First-principles data

When gahnite (zinc aluminate) is calculated with r2SCAN+D3(BJ)-ATM, the theoretical band gap is 4.82 eV.